First-principles data

| formula | space group | case | theory | remark | result |
|---|---|---|---|---|---|
| reaction SiH4* → SiH3* + H* on Ni/Si-terminated NiSi(111) precovered with 1.9 acac per nm² | - | 1.54 nm² cell, acac: acetylacetonate | RPBE//rev-vdW-DF2 | - | reverse activation barrier from the separately adsorbed products 1.33 eV; energy of the transition state relative to the gas-phase reactant 0.57 eV |
| rearranged configuration of F-bearing a-SiO2 after HF adsorption at 2.8 molecules/nm² | - | in-plane supercell area: 1.45 nm2 | r2SCAN+rVV10 | a rebuilt layer, which a real surface needn't reach; one patch of a glass that a learned potential made | mean Bader charge (added F bonded to 1 Si) -0.86 e; mean F-Si bond length (added F bonded to 1 Si) 1.570 Å |
| N on O's site in amorphous In-Ga-Zn oxide (In:Ga:Zn = 2:3:1) | - | at an O site originally bonded to Ga at 1.85 Å, Ga at 2.02 Å, In at 2.09 Å, Fermi level at the conduction band minimum, against ½N2 and ½O2 | r2SCAN | a learned potential made the glass; not checked against measurements, and a related check on crystals missed; one site in one model | formation energy (charge +1) 4.92 eV |
| 4H-silicon carbide | - | F(C)-N(i) associate, 4H polytype, charge +1, spin 1/2, on the hexagonal site of C, about Cs symmetry, nucleus: Si with 4 C at 1.88 to 1.90 Å, 3.02 Å from the atom with the most spin, mean of 2 alike | PBEsol on HSE06 geometries | a lower, rearranged state exists | net spin on the atom (in its Voronoi cell) 0.001 electrons |
| the gas-phase dissociative ionization e⁻ + TaCl → Ta⁺ + Cl + 2 e⁻ | - | - | B2GP-PLYP-D3(BJ)//ωB97X-D3(BJ) | not checked against measurements; includes a large, rough spin-orbit shift; a ground state's spin is unsure; spin-contaminated; an atom's spin-orbit lowering may be too small | thermochemical threshold energy at 0 K 11.87 eV |
| gaseous FeO(OH)2 | - | name: dihydroxooxoiron | B2GP-PLYP-D3(BJ)//ωB97X-D3(BJ) | not checked against measurements | anion vertical detachment energy 3.73 eV |
| amorphous InGaZnO4 (a-InGaZnO4) | - | Ga atom (bonded to 5 O; 3.49 Å from the defect) at interstitial H (charge -1; as H on metal; nearest metals Zn at 1.7 Å, Zn at 1.8 Å, Ga at 3.0 Å, Ga at 3.0 Å and Zn at 3.2 Å) | r2SCAN | such values missed their lab check; a learned potential made the glass; usually not the lowest form at this charge | quadrupole coupling C_Q of ⁷¹Ga 12.6 MHz; field-gradient asymmetry η 0.73 |
| monoclinic hafnium oxide | P21/c | V_Hf, defect charge -4, conc. 1E20 cm-3, w/o free-carrier scattering, directional avg. | PBEsol (partly with r2SCAN force constants) + T-matrix and Boltzmann transport | the same calculation in r2SCAN missed its lab check on dopants that give free carriers; the defect's scattering is probably a little low; the change in the bonds probably reaches beyond the atoms calculated; the host's anharmonic force constants fit less well than usual; a lower structure may have been missed; this charge state may not be the stable one | reduction of the lattice thermal conductivity at 300 K 38 %; added thermal resistivity at 300 K 46 m K/kW |
| indium triphosphide (InP3) | R-3m | DFT-r2SCAN optimised crystal structure | LAK | its Fermi surface is small, so slight doping could change this greatly | mean Fermi velocity 5.18 ×10⁵ m/s |
| gaseous MoCl2Br⁻ | - | quintet, anion of: bromodichloromolybdenum | ωB97X-D3(BJ) | - | harmonic wavenumber (mode 1 of 6 in ascending order) 11 cm-1; harmonic wavenumber (mode 2 of 6 in ascending order) 78 cm-1; harmonic wavenumber (mode 3 of 6 in ascending order) 80 cm-1; harmonic wavenumber (mode 4 of 6 in ascending order) 215 cm-1; harmonic wavenumber (mode 5 of 6 in ascending order) 325 cm-1; harmonic wavenumber (mode 6 of 6 in ascending order) 353 cm-1 |
| gas-phase reaction cyclo[CH(SiH3)CHCHCHCH] → CpH + SiH2 | - | - | optB88-vdW//PBE0-D3(BJ) | not checked against measurements | reaction enthalpy at 298 K 240.1 kJ/mol |
| polar orthorhombic (Pca21) HfO2 with Eu on 12.5% of the cation sites and compensating vacancies on 3.12% of the O sites | - | stress-free, one quasi-random Hf28Eu4O62 cell, single domain, axis 1 the long one and 3 along the polarization as counted from fluorite | PBEsol | not checked against measurements | elastic constant C11 318 GPa; elastic constant C22 362 GPa; elastic constant C33 365 GPa; elastic constant C23 129 GPa; elastic constant C13 111 GPa; elastic constant C12 141 GPa |
| one Al atom on free-standing pristine monolayer 1H-WSe2, at 2% biaxial tension | - | at the highest point of the minimum-energy path through the sheet | r2SCAN+rVV10 | the saddle is unconfirmed | deformation energy of the sheet 3.69 eV |
| 8-formula-unit rutile TiO2 cell containing 1 Be in place of Ti and 1 more in interstitial positions | - | most stable ordering identified (P1), optimized at zero stress, undistorted rutile axes labeled so that a ≤ b | PBEsol on r2SCAN+rVV10 geometries | this method missed its lab check; the rutile cell is partly reconstructed | optical permittivity along a 6.40; optical permittivity along b 6.38; optical permittivity along c 7.19 |
| gaseous FeCpMe(CO)⁺ | - | quartet, cation of: carbonyl(cyclopentadienyl)(methyl)iron | ωB97X-D3(BJ) | a ground state's spin is unsure | Hirshfeld spin population on the methyl ligand -0.04; Hirshfeld spin population on the carbonyl ligand 0.03 |
| 4H-SiC (P63mc) with N on 2.08% of the C sites (1.0×10²¹ cm⁻³) | - | periodic array of neutral dopants, site beside 4 Si (quasi-cubic), at the undoped r2SCAN lattice, site symmetry 3m, no spin-orbit coupling | HSE06 on r2SCAN geometries | not checked against measurements; another form is close in energy, and other methods may prefer it | band velocity relative to the undoped band's (corrected for the array's band folding, at the Fermi surface) 1.03; spectral weight kept by the unfolded band (at the Fermi surface) 98 %; share of the band on N (at the Fermi surface) 3.0 %; share of the band on the replaced atom before doping (at the Fermi surface) 0.9 % |
| pair of neutral W atoms in vacuum | - | lowest state found, referenced to the free atoms | scalar-relativistic ωB97M-V | not checked against measurements; lacks spin-orbit coupling, which matters here | interaction energy (1.8 Å apart) -0.972 eV; interaction energy (2 Å apart) -2.842 eV |
| TiN(100) (clean surface) | - | MoCl5 adsorbed on a full inhibitor layer of aniline (bound by aniline → C6H6N* + ½ H2; 4.5 per nm²), surface cell area 1.78 nm², p = 10 Pa | transition-state theory on rev-vdW-DF2//r2SCAN+rVV10 | not checked against measurements; it binds more strongly between the inhibitors; its electronic state is in doubt; the adsorbed precursor is ionized, so this holds only at about one per cell; with estimated vibrations | log10 of the equilibrium fractional coverage by the intact molecule, ignoring reactions (400 °C) -6.7 |
| CH3C(CH3)OH adsorbed on Ru(0001) | - | - | r2SCAN+rVV10//rev-vdW-DF2 | the same calculation in rev-vdW-DF2 missed its lab check | formation energy (against CH4(g), H2O(g) and H2(g)) 1.76 eV |
| gaseous WF5⁻ | - | triplet, anion of: tungsten pentafluoride | B2GP-PLYP-D3(BJ)//ωB97X-D3(BJ) | the singlet is spin-contaminated, so the true gap is probably about twice this | electronic energy of the singlet relative to the triplet 0.28 eV |
| gaseous MoCp2F | - | name: bis(cyclopentadienyl)fluoromolybdenum | B2GP-PLYP-D3(BJ)//ωB97X-D3(BJ) | not checked against measurements | vertical ionization energy 6.19 eV; adiabatic ionization energy 5.93 eV; vertical electron affinity 0.50 eV; adiabatic electron affinity 0.96 eV; anion vertical detachment energy 1.21 eV |
| an isolated pair of neutral H and Mn atoms | - | lowest electronic state found, relative to the separate atoms | scalar-relativistic CCSD(T) | not checked against measurements; less sure, as one determinant describes the pair poorly | interaction energy (1.1 Å apart) 1.771 eV; interaction energy (1.2 Å apart) 0.428 eV; interaction energy (1.3 Å apart) -0.423 eV |
| capture of a free electron by vapor-phase GaCl2(NH2) with dissociation to GaCl2⁻ + NH2 | - | - | CCSD(T)//ωB97X-D3(BJ) | not checked against measurements | thermochemical threshold energy at 0 K 0.68 eV |
| regular network O atom close to the interface of amorphous HfO2 on amorphous InGaZnO4 | - | 4.0 Å into the amorphous InGaZnO4 from interface 1, total charge +1, reaction: O-H → H on another O, sought towards the channel's middle | HISS | one path at one site in one model; an end point may not be fully relaxed; may include a change elsewhere in the stack; the path dips below its start; the reactants have a lower arrangement; the start differs between HSE06 and r2SCAN; not checked against measurements | forward barrier 0.20 eV; reaction energy (final less initial state) -0.14 eV |